First-principles data

crystal  symmetry  theory  result
triclinic YFe<sub>2</sub>O<sub>4</sub>  P-1  HSE06  size of the largest magnetic moment inside any iron atomic sphere 3.91 μB; size of the largest magnetic moment inside any oxygen atomic sphere 0.20 μB
monoclinic TlCr(SO<sub>4</sub>)<sub>2</sub>  C2/m  HSE06  size of the largest magnetic moment inside any chromium atomic sphere 2.45 μB